Crystal & Space group & Functional & Remark & Energy of mixing from W3S2 and W3Se2 in the I4/mmm structure [meV/atom] \\
\hline
W3SeS & Cmcm & r2SCAN+rVV10 & doubtful: the cell and its end members may not have kept one structure & 11.63 \\